DFT results

MgPd6Bi intermetallic (P4/mmm) was studied in PBEsol+SOC, where its plasma energy equals 3.5 eV, its root mean square Fermi speed equals 0.33 ×10⁶ m/s, its coupling weighted logarithmic mean phonon energy equals 10 meV, its coupling weighted root mean square phonon energy equals 12 meV, its lambda times mean square phonon energy equals 47 meV² and its phonon energy below which half of lambda lies equals 10 meV.

Ca3LaMg8 intermetallic (R3m) was studied in r²SCAN, where its plasma energy (a) equals 3.2 eV and its plasma energy (c) equals 3.0 eV.

Within PBEsol+SOC, scandium platinum aluminum germanide (Sc3PtAl3Ge2) (P-62m) is found to have a plasma energy of 3.0 eV, a root mean square Fermi speed of 0.35 ×10⁶ m/s, a coupling weighted logarithmic mean phonon energy of 19 meV, a coupling weighted root mean square phonon energy of 24 meV, a lambda times mean square phonon energy of 270 meV² and a phonon energy below which half of lambda lies of 23 meV.

Within r²SCAN, CaPdAl (Pbcm) is found to have a plasma energy of 3.8 eV, a root mean square Fermi speed of 0.58 ×10⁶ m/s, a states of both spins at Fermi level of 0.34 per eV per atom, an electron phonon coupling lambda of 0.24, a transport electron phonon coupling of 0.24 and a phonon energy below which half of the transport coupling lies of 16 meV.

B2 ScIr was studied in r²SCAN, where its plasma energy equals 3.5 eV, its root mean square Fermi speed equals 0.69 ×10⁶ m/s, its states of both spins at Fermi level equals 0.17 per eV per atom, its electron phonon coupling lambda equals 0.04, its transport electron phonon coupling equals 0.04 and its phonon energy below which half of the transport coupling lies equals 15 meV.

Zr6Pt7Al16 intermetallic (Fm-3m) was studied in r²SCAN, where its plasma energy equals 2.7 eV, its root mean square Fermi speed equals 0.37 ×10⁶ m/s, its coupling weighted logarithmic mean phonon energy equals 14 meV, its coupling weighted root mean square phonon energy equals 21 meV, its lambda times mean square phonon energy equals 220 meV² and its phonon energy below which half of lambda lies equals 14 meV.

HfTiN2 (I41/amd) was studied in PBEsol+SOC, where its plasma energy (a) equals 7.9 eV and its plasma energy (c) equals 6.5 eV.

Nb3B3C (Cmcm) was studied in r²SCAN, where its plasma energy (a) equals 4.7 eV, its plasma energy (b) equals 2.5 eV and its plasma energy (c) equals 4.7 eV.

Within r²SCAN, calcium iridium germanide (CaIrGe3) (I4mm) is found to have a plasma energy (a) of 3.8 eV and a plasma energy (c) of 4.9 eV.

YHg3 intermetallic (P6_3/mmc) was studied in r²SCAN, where its plasma energy (a) equals 5.2 eV and its plasma energy (c) equals 5.1 eV.

LaHf2Ir2 intermetallic (I4/mmm) was studied in r²SCAN, where its plasma energy equals 3.7 eV, its root mean square Fermi speed equals 0.38 ×10⁶ m/s, its states of both spins at Fermi level equals 0.80 per eV per atom, its electron phonon coupling lambda equals 0.48, its transport electron phonon coupling equals 0.49 and its phonon energy below which half of the transport coupling lies equals 9.3 meV.

Y3As2S (Immm) was studied in r²SCAN, where its plasma energy equals 4.3 eV, its root mean square Fermi speed equals 0.83 ×10⁶ m/s, its states of both spins at Fermi level equals 0.24 per eV per atom, its electron phonon coupling lambda equals 0.23, its transport electron phonon coupling equals 0.28 and its phonon energy below which half of the transport coupling lies equals 20 meV.

Within r²SCAN, Ti4GeC3 MAX phase is found to have a plasma energy of 3.8 eV, a root mean square Fermi speed of 0.46 ×10⁶ m/s, a coupling weighted logarithmic mean phonon energy of 34 meV, a coupling weighted root mean square phonon energy of 46 meV, a lambda times mean square phonon energy of 610 meV² and a phonon energy below which half of lambda lies of 35 meV.

ordered Hf0.5Ti0.5B2 (P6/mmm) was studied in PBEsol+SOC, where its plasma energy equals 4.0 eV, its root mean square Fermi speed equals 0.69 ×10⁶ m/s, its states of both spins at Fermi level equals 0.12 per eV per atom, its electron phonon coupling lambda equals 0.11, its transport electron phonon coupling equals 0.12 and its phonon energy below which half of the transport coupling lies equals 41 meV.

titanium copper phosphide (TiCu2P2) (P-3m1) was studied in r²SCAN, where its plasma energy equals 2.5 eV, its root mean square Fermi speed equals 0.44 ×10⁶ m/s, its states of both spins at Fermi level equals 0.18 per eV per atom, its electron phonon coupling lambda equals 0.13, its transport electron phonon coupling equals 0.17 and its phonon energy below which half of the transport coupling lies equals 21 meV.

ThSi2-type BaGe2 (I4_1/amd) was studied in r²SCAN, where its plasma energy (a) equals 2.9 eV and its plasma energy (c) equals 2.2 eV.